First-principles data

| compound | space group | system | method | remark | result |
|---|---|---|---|---|---|
| tantalum heminitride (Ta₂N) | P3̄1m, No. 162 | interstitial Be (Beᵢ) diffusion | RPBE on r2SCAN geometries | not checked against measurements | migration barrier (within the (001) plane) 2.24 eV; upper bound on the migration barrier (in all three dimensions) 3.18 eV; solution energy at the highest saddle (against bulk Be) 4.43 eV |
| niobium(III) nitride (NbN) | P6̄m2, No. 187 | Y diffusion via vacancies, on the Nb sublattice, in a pair with one Nb vacancy | PBEsol on r2SCAN geometries | not checked against measurements; activation energies built on it missed their lab check | migration barrier (within the (001) plane) 3.17 eV; upper bound on the migration barrier (in all three dimensions) 3.40 eV; top of the highest hop in which the guest moves (above the lowest guest-vacancy pair) 1.67 eV |